DFT results

aluminium antimonide (AlSb) [F-43m], copper incorporated on the aluminum sublattice, charge -2; DFT-r2SCAN; on-site force constant of Cu (in any direction): 5.4 eV/Å²
MgO [Fm-3m], Cu on Mg's site, charge -1; DFT-r2SCAN; on-site force constant of Cu (in any direction): 3.9 eV/Å²